Computed values

According to r²SCAN+rVV10, C12H16BN6NaS3 (P-1, triclinic) has a hole mass (along b) of 1.3 m_e.
At the r²SCAN+rVV10 level, Pb2LiBr4Cl (C2/m, monoclinic) shows an electron density of states mass of 0.37 m_e, an effective density of conduction states at 300 K of 5.8e+18 per cm³, a distance to the next conduction band of 0.94 eV, a hole mass of 1.2 m_e, a hole density of states mass of 1.6 m_e and an effective density of valence states at 300 K of 5.1e+19 per cm³.
According to DFT (r2SCAN), AuPd2Sb (Fm-3m, cubic) has a plasma frequency of 6.48 eV, a rms Fermi velocity of 9.47 ×10⁵ m/s and a resistivity times mean free path of 11.1 ×10⁻¹⁶ Ω m².
According to DFT (r2SCAN), GaMnZr (Amm2, orthorhombic) has a calculated band gap of 0.00 eV.